Computed values

Task: estimate the OFR2 result for ordered Sn$_{0.125}$Ge$_{0.25}$Si$_{0.625}$ (Pmm2).
Answer: calculated band gap 0.40 eV

Q: What does LDA give for Cd2OS (Pnma)?
A: The calculated band gap is 0.00 eV.

Q: What does r2SCAN+D3(BJ) give for V$_{3}$Ir$_{5}$ (Amm2)?
A: The calculated band gap is 0.00 eV.

Q: What does HSEsol give for CuInAg (P2$_{1}$/m) (in the CuInSn lattice)?
A: The calculated band gap is 0.00 eV.

Task: estimate the HSE06 result for ordered Sr$_{2}$AsCl$_{0.5}$Br$_{0.5}$ (P2/m) ((100) in-plane biaxial strain of -1%).
Answer: calculated band gap 2.03 eV

Q: What does HSE06 give for rocksaline MgMoN$_{2}$?
A: The calculated band gap is 1.27 eV.

Q: What does BEEF-vdW give for Bi$_{4}$Se$_{2}$S (R$\bar{3}$m) (at a pressure of 3 GPa)?
A: The calculated band gap is 0.00 eV.

Task: estimate the HSE06+D3(BJ) result for NTe$_{2}$O (P$\bar{1}$).
Answer: calculated band gap 0.00 eV

Task: estimate the WC result for CaCd$_{2}$As$_{2}$ (I4/mmm) (in the CaAg$_{2}$As$_{2}$ lattice).
Answer: calculated band gap 0.00 eV

Q: What does r2SCAN+rVV10 give for SrLi2GeS2Se2 (C2)?
A: The calculated band gap is 1.97 eV.

Task: estimate the AM05 result for CoPtSi$_{2}$ (Pmn2$_{1}$).
Answer: calculated band gap 0.00 eV

Task: estimate the GGA-PBEsol result for Zn$_{3}$Ge$_{3}$P$_{3}$SbAs$_{2}$ (Cm).
Answer: calculated band gap 0.00 eV

Q: What does LDA (VWN) give for B$_{2}$NP (P$\bar{4}$m2) (at a pressure of 6 GPa)?
A: The calculated band gap is 0.43 eV.

Task: estimate the r²SCAN result for W3N2 (R-3m).
Answer: calculated band gap 0.00 eV

Q: What does HSE06 give for InBi$_{2}$AsTa$_{4}$O$_{16}$ (P1)?
A: The calculated band gap is 3.97 eV.

Q: What does HSE06 give for CuInSiS$_{4}$ (I$\bar{4}$)?
A: The calculated band gap is 2.76 eV.

Task: estimate the N12 result for BaAl$_{2}$SiSn (P3m1).
Answer: calculated band gap 0.00 eV

Task: estimate the HSEsol result for Li$_{3}$Ga (Fm$\bar{3}$m) ((110) in-plane biaxial strain of -2.4%).
Answer: calculated band gap 0.00 eV

Task: estimate the HSE12 result for Ni$_{2}$AuSn$_{2}$ (P3m1) (at a pressure of 3 GPa).
Answer: calculated band gap 0.00 eV

Task: estimate the HISS result for In$_{3}$BN$_{3}$P (P3m1) ((11$\bar{2}$0) in-plane biaxial strain of -1%).
Answer: calculated band gap 0.78 eV

Q: What does HSE06 give for Hf$_{2}$RuNi (P4/mmm)?
A: The calculated band gap is 0.00 eV.

Q: What does HSE06 give for Ba$_{2}$Zn$_{2}$Al (Immm) (in the Sr$_{2}$Zn$_{2}$Al lattice)?
A: The calculated band gap is 0.00 eV.

Q: What does r²SCAN give for ZnZr (P4/nmm)?
A: The calculated band gap is 0.00 eV.

Task: estimate the HSE06 result for SnSi4C2Ge3 (Imm2).
Answer: calculated band gap 0.00 eV